Simulation summary

1. non-crystalline InGaZnO4, O atom (bonded to 2 In and 1 Zn; 3.13 Å from the defect) at an O vacancy holding one H (charge -1; as H on metal; the missing O was bonded to 1 Ga and 3 Zn; nearest metals Zn at 1.8 Å, Zn at 1.9 Å, Zn at 2.0 Å, Ga at 3.0 Å and In at 3.3 Å): LAK on r²SCAN geometries (remark: such values missed their lab check; a learned potential made the glass; it may ionize in a larger cell; metals trap two of the electrons, and in HSE06 such forms are almost never as stable as charge +1) ¹⁷O quadrupolar coupling constant C_Q 4.03 MHz